{"compound": "SrGaBS4", "space_group": "P4/nbm, tetragonal", "method": "DFT-HSE06", "computed energy band gap [eV]": 3.63}